Simulation summary

r2SCAN+rVV10 predicts that trigonal Sn2WMoSe8 [P3m1] (same cell size and shape as Sn2WMoS8) has a computed band gap of 0.0 eV.
PBEsol predicts that Ni4SnSi3 [Cmm2] has a computed band gap of 0.0 eV.
PBEsol predicts that rhombohedral Au2AgSn [R3m] has a computed band gap of 0.0 eV.
PBEsol+DMFT gives A15 V3Au [Pm-3n] a computed band gap of 0.0 eV. In experiments on it, the band gap is 0 eV (A15, a metal, no gap).